Task: estimate the rev-vdW-DF2 result for an ordered monolayer of the alcohol C8H18O (R-OH → RO* + ½ H2, R = octyl) on clean Ni(111) single-crystal surface (5.5 molecules per nm², 2 per cell) (remark: this kind of calculation missed its lab check; such changes were mostly too negative).
Answer: work function change upon coating -2.22 eV

Q: What does LAK ΔSCF on r²SCAN geometries give for an O atom (neighbours In at 2.04 Å (which has 6 O), In at 2.08 Å (5 O), In at 2.23 Å (3 O); 2.43 Å from the defect) at an O vacancy with one H 2.8 Å away (charge -1; as H on metal; the missing O was bonded to 3 In; the metals nearest to the vacant site are In at 1.4 Å, Zn at 2.0 Å, Zn at 2.4 Å, In at 2.5 Å and Zn at 3.2 Å) in amorphous In-Zn mixed oxide with a molar In-to-Zn ratio of 2:1 (remark: not checked against measurements; a learned potential made the glass; the structure isn't a minimum in HSE06; it may ionize in a larger cell; metals trap two of the electrons, and in HSE06 such forms are almost never as stable as charge +1; without the cell's charged background, about 0.2 eV higher per unit of positive charge)?
A: The E$_B$(O 1s) − ⟨E$_B$(O 1s, defect-free film)⟩ is -0.19 eV.

Q: What does r²SCAN+rVV10 give for Y-W co-doped m-HfO$_2$ (P21/c), 12.5 cat% Y and 6.25 cat% W (stress-free, one quasi-random Hf26Y4W2O64 cell)?
A: The density is 9.551 g/cm3 and the effective polar-mode frequency is 333 cm⁻¹.

Task: estimate the DFT (r2SCAN) result for an O atom (bonded to 1 In, 1 Ga and 1 Zn; 3.41 Å from the defect) at an O vacancy (charge 0; the missing O was bonded to 2 Ga and 1 Zn; nearest metals Ga at 1.6 Å, Zn at 1.7 Å, Ga at 2.2 Å, Ga at 2.6 Å and In at 3.3 Å) in amorphous phase of In-Ga-Zn-O with 1:4:1 cation stoichiometry (remark: such values missed their lab check; a learned potential made the glass).
Answer: ¹⁷O quadrupole coupling C_Q (eQV_zz/h) -3.94 MHz and electric field gradient asymmetry parameter 0.85

Q: What does LAK on r²SCAN geometries give for rutile GeO2 (P42/mnm) with F on 1.04% of the O sites (7.5×10²⁰ cm⁻³) (periodic array of neutral dopants, at the undoped r2SCAN lattice, no spin-orbit coupling) (remark: not checked against measurements)?
A: The calculated E$_C$ − E$_V$ of the undoped host is 2.869 eV.

Task: estimate the r²SCAN+rVV10 result for WOCl$_4$ on clean monoclinic ZrO$_2$($\bar{1}$11) (coverage 0.75 per nm², intact) (remark: partly dissociated, with a bond stretched by over 18%).
Answer: deformation energy of the substrate 1.73 eV, deformation energy of the adsorbate 2.51 eV, adsorbate-surface interaction energy relative to the deformed fragments -7.37 eV, non-local van der Waals contribution to the adsorption energy -0.58 eV, ΔE$_{ZPE}$ on adsorption 0.02 eV and highest adsorbate harmonic frequency 1011 cm⁻¹

Q: What does r²SCAN+rVV10//rev-vdW-DF2 give for Al(C$_2$H$_5$)$_2$Cl adsorbed on Al/Cu-terminated θ-CuAl$_2$(101) (remark: the same calculation in rev-vdW-DF2 missed its lab check on binding energies)?
A: The harmonic-oscillator adsorption free energy at 10 Pa, 200 °C is -0.37 eV, the harmonic-oscillator adsorption free energy at 10 Pa, 300 °C is -0.11 eV and the harmonic-oscillator adsorption free energy at 10 Pa, 400 °C is 0.16 eV.

Q: What does r²SCAN with a full core hole give for an O atom (neighbours Ga at 1.84 Å (which has 4 O), Ga at 1.87 Å (4 O), Ga at 1.94 Å (4 O)) in non-crystalline Ga$_2$O$_3$ (defect-free, quenched sample 7, 1 eV broadening, energy scale calibrated to ZnO's measured peak) (remark: not checked against measurements; a learned potential made the glass)?
A: The absolute height of the 1st of 2 peaks in the oxygen K-edge absorption spectrum is 1.50 Mb and the absolute height of the 2nd of 2 peaks in the oxygen K-edge absorption spectrum is 0.43 Mb.

Q: What does RPBE on rescaled r²SCAN geometries give for P trapped at a vacancy of Si in MoSi$_2$ (I4/mmm, No. 139) (P next to 5 Mo and 9 Si, including the vacancy's formation, P taken from PH3 with release of H2, removed Si referred to the pure element) (remark: not checked against measurements; vacancy energies converge slowly with the cell's size in this crystal)?
A: The dissolution energy neglecting zero-point vibrations is 0.46 eV and the energy of dissolution (r2SCAN ZPVE included) is 0.29 eV.

Task: estimate the r²SCAN with semicore states result for an In atom (bonded to 5 O at 2.06 to 2.23 Å) in amorphous In-Ga mixed oxide with a molar In-to-Ga ratio of 1:1 (defect-free, quenched sample 6) (remark: such values missed their lab check, which had only other elements; a learned potential made the glass).
Answer: ¹¹⁵In nuclear quadrupole coupling constant (C_Q) 387 MHz

Task: estimate the DFT (r2SCAN) result for an In atom (with a share of the trapped electrons; neighbours O at 2.21, 2.26, 2.34 and 2.54 Å; nearest metal Ga at 3.19 Å; 1.75 Å from the defect) at an O vacancy (charge 0; the missing O was bonded to 1 In, 1 Ga and 1 Zn; nearest metals In at 1.8 Å, Ga at 2.5 Å, Zn at 2.6 Å, Zn at 2.7 Å and In at 3.3 Å) in amorphous phase of In-Ga-Zn-O with 3:2:1 cation stoichiometry (remark: such values missed their lab check, which had only other elements; a learned potential made the glass; it may ionize in a larger cell).
Answer: ¹¹⁵In nuclear quadrupole coupling constant (C_Q) -236 MHz and electric field gradient asymmetry parameter 0.46

Q: What does DFT (r2SCAN) give for a rhenium-for-hafnium substitution (ReHf) in zircon-type HfSiO$_4$ (remark: the spin is unsure)?
A: The unpaired electron number in the q = +3 state is 0.0, the unpaired electron number in the q = +2 state is 1, the unpaired electron number in the q = +1 state is 2, the unpaired electron number in the q = 0 state is 3, the unpaired electron number in the q = -1 state is 4 and the unpaired electron number in the q = -2 state is 1.

Task: estimate the r²SCAN+rVV10 result for Pca2₁ HfO$_2$ with La on 3.12% and P on 3.12% of the cation sites (stress-free, one quasi-random Hf30LaPO64 cell, single domain, axis 1 the long one and 3 along the polarization as counted from fluorite).
Answer: e33^clamped-ion 0.56 C/m², internal-strain term of e33 -1.79 C/m² and elastic stiffness coefficient C33, clamped-ion contribution 443 GPa

Task: estimate the r²SCAN molecular dynamics result for a recoiling P atom in InP (F$\bar{4}$3m, No. 216) (bonded to 4 In, 144-atom cell at 0 K, kicked about 3° off [-1-1-1], 3° from pointing at a bonded neighbour, on a line that passes 0.1 Å from the In atom 2.5 Å ahead, one trajectory after a recoil of 17.2 eV) (remark: may be off, as a trajectory didn't conserve energy well).
Answer: potential energy relative to the perfect crystal at 435.34 fs 12.66 eV, potential energy relative to the perfect crystal at 650.77 fs 10.87 eV and potential energy relative to the perfect crystal at 976.09 fs 9.35 eV

Q: What does DFT (r2SCAN) give for an In atom (bonded to 5 O; to 6 O without the defect; 2.10 Å from the defect) at an O vacancy with one H 3.3 Å away (charge -1; as H on metal; the missing O was bonded to 3 In and 1 Zn; the metals nearest to the vacant site are In at 1.7 Å, In at 2.1 Å, In at 2.5 Å, In at 2.7 Å and Zn at 3.7 Å) in amorphous In-Ga-Zn oxide (In:Ga:Zn = 3:1:2) (remark: not checked against measurements; a learned potential made the glass; it may ionize in a larger cell; metals trap two of the electrons, and in HSE06 such forms are almost never as stable as charge +1; without the cell's charged background, about 0.2 eV higher per unit of positive charge; with the core hole its sign may differ)?
A: The initial-state In 1s binding energy relative to the average for indium in the defect-free film is 0.31 eV and the initial-state In 1s core-level binding energy shift relative to the same atom in the defect-free structure is 0.42 eV.

Q: What does HSE06 on r²SCAN geometries give for a Ga atom (bonded to 4 O; 3.28 Å from the defect) at an O vacancy with one H 2.2 Å away (charge -1; as H on metal; the missing O was bonded to 1 Ga and 2 Zn; the metals nearest to the vacant site are Zn at 1.6 Å, Ga at 1.7 Å, Zn at 1.7 Å, Zn at 2.7 Å and Zn at 3.3 Å) in non-crystalline InGaZnO$_4$ (remark: such values missed their lab check; a learned potential made the glass; it may ionize in a larger cell; metals trap two of the electrons, and in HSE06 such forms are almost never as stable as charge +1)?
A: The C_Q(⁷¹Ga) is -23.3 MHz.